In1 O4 W1 [No. 12] by r2SCAN => formation energy -2.05 eV/atom
C1 Sc3 [No. 167] by r2SCAN => volume 19.2 Å³/atom
Ag2 Hf1 Se3 [No. 44] by MS-B86bl => theoretical smallest direct gap 1.572 eV
Ge2 Hf1 O8 Zr1 [No. 82] by LDA => volume 10.1 Å³/atom
Ru2 V1 Zn1 [No. 123], [110] axis strained uniaxially by -1.5% by vdW-DF-cx => density of states within about 0.2 eV of the Fermi level 0.672 states/eV per atom, mean Fermi velocity 3.587 10⁵ m/s, energy relative to the unstrained cell 2.699 meV/atom, uniaxial stress, positive in tension -4.162 GPa
SrPtGe3 [Fmm2] by PBEsol => density of states within about 0.4 eV of the Fermi level 0.318 states/eV per atom
Ge3 N8 Pb1 Si2 [No. 166] by r2SCAN => volume 10.2 Å³/atom
IrGe [Pnma] by LDA => density of states within about 0.2 eV of the Fermi level 0.552 states/eV per atom
MgZn4S3Te2 [Imm2] by r2SCAN => formation energy -0.87 eV/atom
Ca1 Ge1 Zn1 [No. 194] by HSE06 => formation energy -0.56 eV/atom
Sc6 Si1 Sn2 Te3 [No. 12], 0.5 GPa by PET-OMAD-S (machine-learned potential) (remark: without LO-TO splitting) => highest zone-center phonon frequency 317 cm-1
Au2 Ba1 In1 Zn1 [No. 22] by r2SCAN (remark: doubtful: the k-mesh, or the interpolation on it, may be too coarse) => lattice constant a 6.408 Å, lattice constant b 6.456 Å
Mg1 S6 Se2 Zn7 [No. 156] by r2SCAN => lowest optical phonon at the zone centre (negative if imaginary) 29.09 cm⁻¹, mean lattice thermal conductivity at 300 K 12.47 W/(m K), lattice thermal conductivity across the c axis at 300 K 14.37 W/(m K), mean lattice thermal conductivity at 300 K with a single isotope of each element 12.99 W/(m K)
Li1 Na1 O4 Te1 [No. 82] by B3LYP (remark: without LO-TO splitting) => highest zone-center phonon frequency 786 cm-1
Ag1 As2 Au1 O4 [No. 6] by PBEsol => mean distance from Au to its 2 nearest neighbours 2.051 Å, mean distance from Ag to its 2 nearest neighbours 2.123 Å
Al1 Fe6 Ga1 Si4 [No. 139] by HSE06 => density of states within about 0.4 eV of the Fermi level 0.186 states/eV per atom
Ga1 Rh7 [No. 225], [001] axis strained uniaxially by +2.4% by r2SCAN => lowest optical phonon at the zone centre (negative if imaginary) 105.5 cm⁻¹
ScIn2AlN4 [Cmmm], -1% uniaxial strain along [001] by DD-RSH-CAM => theoretical smallest direct gap 2.188 eV
As1 Cs1 F6 [No. 166] by WC => theoretical smallest direct gap 4.948 eV
Co1 La1 Ni1 P2 [No. 119] by r2SCAN (remark: without LO-TO splitting) => highest zone-center phonon frequency 358 cm-1
Rh2 Sb1 [No. 225] by r²SCAN+D3(BJ)-ATM => density of states within about 0.2 eV of the Fermi level 0.395 states/eV per atom, mean Fermi velocity 7.485 10⁵ m/s
GaAlTe3 [R3c] by MS-PBEl => volume 27.4 Å³/atom
Ba1 Cd1 Pt1 Sn2 [No. 44] by PBEsol => elastic Debye temperature 183.2 K
Co6 Ge2 Si1 [No. 189] by PBEsol+SOC => net magnetic moment 0.54 μB/atom
NaCl-type InSe, under biaxial strain of +2.25% in the (001) plane by TPSS (remark: doubtful: the k-mesh, or the interpolation on it, may be too coarse) => energy relative to the unstrained cell 4.778 meV/atom, mean in-plane stress, positive in tension 1.129 GPa
La1 Na2 Sb1 Te4 [No. 10] by DD-r²SCANH => theoretical smallest direct gap 1.952 eV
Al1 Sc1 Zr2 [No. 123] by HSE06 (remark: doubtful) => mean Fermi velocity 2.943 10⁵ m/s
Pt1 Rh1 [No. 141] by WC => volume 14.4 Å³/atom
Cd1 O3 Zn2 [No. 71] by RPA@r²SCAN => formation energy -1.47 eV/atom
Al1 In3 S6 [No. 8] by PBEsol => volume 28.3 Å³/atom
SrCaLa4In2N2 [I4/mmm], +1.2% uniaxial strain along [110] by r2SCAN => density of states within about 0.2 eV of the Fermi level 0.397 states/eV per atom, energy relative to the unstrained cell 1.193 meV/atom, uniaxial stress, positive in tension 1.197 GPa
tetragonal SrSnO3 [I4/mcm] by HSE06+BSE => refractive index at 589 nm with excitons 2.040